Q: What does HSE06 give for Zn₃Cs₂GeP₄ (C222)?
A: The calculated Eg (direct) is 0.73 eV, the calculated E_gap with SO coupling is 0.70 eV and the calculated lowest direct energy gap with spin–orbit effects is 0.70 eV.

Task: estimate the HSE06 result for HfBa₂Se₃S (Immm).
Answer: calculated Eg (direct) 1.40 eV, calculated E_gap with SO coupling 1.24 eV and calculated lowest direct energy gap with spin–orbit effects 1.24 eV

Q: What does HSE06 give for the rubidium potassium beryllium oxide Rb₄K₂Be₂O₅ (C2/m)?
A: The calculated Eg (direct) is 3.65 eV and the calculated E_gap with SO coupling is 3.65 eV.

Task: estimate the HSE06 result for C₁₁H₈N₄O₇ (P1̄).
Answer: calculated Eg (direct) 2.81 eV and calculated E_gap with SO coupling 2.75 eV

Task: estimate the r²SCAN+rVV10 result for the cesium potassium lead selenide CsKPbSe₂ (C2/m).
Answer: calculated Eg (direct) 1.66 eV and calculated E_gap with SO coupling 1.44 eV

Q: What does HSE06 give for the bismuth scandium tantalum oxide BiSc₂TaO₈ (Cmmm)?
A: The calculated Eg (direct) is 1.90 eV, the calculated E_gap with SO coupling is 1.95 eV and the calculated lowest direct energy gap with spin–orbit effects is 1.95 eV.

Q: What does HSE06 give for SrCaHfSnO6 (F-43m)?
A: The calculated Eg (direct) is 5.51 eV, the calculated E_gap with SO coupling is 5.51 eV and the calculated lowest direct energy gap with spin–orbit effects is 5.51 eV.

Q: What does HSE06 give for the rubidium tin chloride Rb₆SnCl₈ (R3̄)?
A: The calculated Eg (direct) is 4.77 eV, the calculated E_gap with SO coupling is 4.58 eV and the calculated lowest direct energy gap with spin–orbit effects is 4.64 eV.

Q: What does HSE06 give for the potassium plutonium tin bromide K₂PuSnBr₈ (P2/m)?
A: The calculated Eg (direct) is 0.16 eV.

Q: What does HSE06 give for cubic MoF6 (Im-3m)?
A: The calculated Eg (direct) is 6.18 eV and the calculated E_gap with SO coupling is 6.03 eV.

Task: estimate the HSE06 result for Cs₂CuCmCl₆ (Fm3̄m).
Answer: calculated Eg (direct) 4.28 eV and calculated E_gap with SO coupling 4.09 eV

Task: estimate the HSE06 result for the sodium thallium holmium iodide Na₂TlHoI₆ (R3) (remark: 4f levels left out).
Answer: calculated Eg (direct) 3.98 eV, calculated E_gap with SO coupling 3.53 eV and calculated lowest direct energy gap with spin–orbit effects 3.65 eV

Q: What does r²SCAN+rVV10 give for K₁₀Po₄Se (I4/m)?
A: The calculated Eg (direct) is 2.05 eV and the calculated E_gap with SO coupling is 1.49 eV.

Q: What does HSE06 give for the rubidium neptunium titanium sulfide Rb₂Np₂TiS₆ (C2/m)?
A: The calculated Eg (direct) is 0.74 eV.

Task: estimate the HSE06 result for C₂₄H₁₆N₂ (Cm).
Answer: calculated Eg (direct) 3.73 eV and calculated E_gap with SO coupling 3.71 eV

Task: estimate the HSE06 result for Ga2Al2As2O9 (Pbam).
Answer: calculated Eg (direct) 5.10 eV and calculated E_gap with SO coupling 4.99 eV

Q: What does HSE06 give for the lanthanum indium sulfide La₅InS₈ (I4̄)?
A: The calculated Eg (direct) is 1.88 eV and the calculated E_gap with SO coupling is 1.44 eV.

Task: estimate the HSE06 result for Nd(SO4)Cl (P21/c) (remark: 4f levels left out).
Answer: calculated Eg (direct) 6.26 eV

Task: estimate the r²SCAN+U result for BaTi6O11 (Cmc21).
Answer: calculated Eg (direct) 0.65 eV

Task: estimate the HSE06 result for the strontium cobalt neptunium oxide SrCoNpO₅ (C2/c).
Answer: calculated Eg (direct) 3.10 eV

Task: estimate the HSE06 result for the cesium calcium zinc fluoride Cs₄CaZn₃F₁₂ (R3̄m).
Answer: calculated Eg (direct) 7.66 eV and calculated E_gap with SO coupling 7.64 eV

Q: What does HSE06 give for LaPN₂ (C2/c)?
A: The calculated Eg (direct) is 2.58 eV and the calculated E_gap with SO coupling is 1.82 eV.

Task: estimate the HSE06 result for the sodium vanadium oxide Na₄V₂O₇ (C2/m).
Answer: calculated Eg (direct) 5.01 eV and calculated E_gap with SO coupling 4.91 eV

Task: estimate the HSE06 result for BiAgSeS (P6₃mc).
Answer: calculated Eg (direct) 1.59 eV, calculated E_gap with SO coupling 0.83 eV and calculated lowest direct energy gap with spin–orbit effects 1.01 eV